DFT results

1. Ga₈TeSe₇ (P3m1): HSE06+D3(BJ) calculated band gap 1.5 eV
2. CdMg₆S₇ (R3m): DFT (r2SCAN) density 2.482 g/cm³, mean distance to the nearest neighbour 2.456 Å, lattice constant a 4.026 Å, lattice constant c 69.04 Å, mean distance from the Mg site to its 4 nearest neighbours 2.456 Å
3. Mo₂SiGe₃ (Amm2): DFT (r2SCAN) volume 15 Å³ per atom
4. Zn₂SbBr (I4̄2d): r2SCAN+rVV10 (remark: doubtful) hole mass (harmonic mean over directions) 0.705 m_e
5. W2Ru2CN (Pm): vdW-DF2 volume 13 Å³ per atom
6. Sr₃La₂O₅Te (P4/mmm): DFT (PBEsol) lowest optical phonon at the zone centre (negative if imaginary) -166.7 cm⁻¹, onset of strong absorption (10 per μm) 3.290 eV, reflectance at 589 nm 19.87 %, refractive index at 589 nm 2.588, extinction coefficient at 589 nm 0.214, refractive index at 193 nm 1.903
7. CrAu5 (Cmmm): DFT-LDA density of states within about 0.4 eV of the Fermi level 0.457 states/eV per atom, largest spin moment on one atom 3.564 μB
8. CsKGe2F6 (Pm): DFT (PBEsol) bulk modulus 14 GPa
9. MgBeGe₂P₄ (I4̄), in the MgBeSn₂P₄ lattice: hybrid DFT (HSE06) calculated band gap 1.7 eV
10. MgCd₄Se₅ (I4̄m2): DFT (PBEsol) bulk modulus 51 GPa
11. LT-TiPtGe, under uniaxial strain of -0.75% in the [110] direction: WC volume 17 Å³ per atom
12. InAlSb₂ (P3m1), (0001) in-plane biaxial strain of -1.5%: DFT (r2SCAN) calculated band gap 0.9 eV